We ran TM on neutral V(Ti) (13-fold site) in Ti₆FeIn₂ (P6̄2m, #189) (27-atom simulation cell) and found that its near-Fermi-level density of states (DOS, window half-width ≈ 0.4 eV) is 1.145 states/eV per atom.
When Si(Ge) in Mn₂Ge (P6₃/mmc, #194) (1 of 12 replaced) is calculated with DFT-r2SCAN, the near-Fermi-level density of states (DOS, window half-width ≈ 0.4 eV) is 0.538 states/eV per atom, the spin polarisation near the Fermi level is -18.29 %, the total magnetic moment per cell is 76.18 Bohr magnetons and the maximum site-projected spin moment is 3.432 Bohr magnetons.
We ran DFT-PBEsol on Y₂Sc₄Sn₃O₂ (I4/mmm, #139) (remark: doubtful: it relaxed to a cell whose proportions differ from the given one's by over 8%) and found that its near-Fermi-level density of states (DOS, window half-width ≈ 0.4 eV) is 0.519 states/eV per atom.
When As(Ge) (site 6 of 6) in SnSi₆CGe₆ (Cm, #8) (1 of 18 replaced) is calculated with DFT (LDA), the near-Fermi-level density of states (DOS, window half-width ≈ 0.4 eV) is 0.079 states/eV per atom.
We ran BEEF-vdW on Ni(Zn) (5-fold site) in Ca₃Cu₃Zn₈ (C2/m, #12) (1 of 16 replaced) and found that its near-Fermi-level density of states (DOS, window half-width ≈ 0.4 eV) is 0.441 states/eV per atom.
When neutral V(Cu) in Co₄Cu (I4/mmm, #139) (25-atom simulation cell) is calculated with DFT-PBEsol, the near-Fermi-level density of states (DOS, window half-width ≈ 0.4 eV) is 1.141 states/eV per atom, the spin polarisation near the Fermi level is -60.72 %, the total magnetic moment per cell is 31.92 Bohr magnetons and the maximum site-projected spin moment is 1.655 Bohr magnetons.
When neutral Sc(Ge) in ScCoNiGe₂ (I4̄m2, #119) (25-atom simulation cell) is calculated with HSE03, the near-Fermi-level density of states (DOS, window half-width ≈ 0.4 eV) is 0.363 states/eV per atom, the spin polarisation near the Fermi level is 4.83 %, the total magnetic moment per cell is 7.458 Bohr magnetons and the maximum site-projected spin moment is 1.652 Bohr magnetons.
When Ru(Co) (next to 8 Si) in MoCo₃Si₅ (I4̄m2, #119) (1 of 12 replaced) is calculated with DFT-HSE06, the near-Fermi-level density of states (DOS, window half-width ≈ 0.4 eV) is 0.200 states/eV per atom.
We ran r2SCAN+rVV10 on ordered SnS₀.₇₅Se₀.₇₅Te₀.₅ (Pm, #6) and found that its near-Fermi-level density of states (DOS, window half-width ≈ 0.4 eV) is 0.189 states/eV per atom.
We ran DFT (LDA) on neutral Geᵢ in ordered Ge₃.₅Si₁.₅C₂ (Cm, #8) (42-atom simulation cell) and found that its near-Fermi-level density of states (DOS, window half-width ≈ 0.4 eV) is 0.166 states/eV per atom.
When MnNi5Zn6 (Immm) is calculated with HISS, the near-Fermi-level density of states (DOS, window half-width ≈ 0.4 eV) is 0.231 states/eV per atom, the spin polarisation near the Fermi level is -9.24 % and the maximum site-projected spin moment is 4.224 Bohr magnetons.
We ran DFT-r2SCAN on C1b MnPtSn and found that its near-Fermi-level density of states (DOS, window half-width ≈ 0.4 eV) is 0.525 states/eV per atom, its spin polarisation near the Fermi level is -18.48 %, its arithmetic mean of the Voigt and Reuss shear moduli is 31.74 GPa, its E_Hill is 87.20 GPa, its elastic stiffness c11 is 150.0 GPa and its elastic stiffness c12 is 97.67 GPa.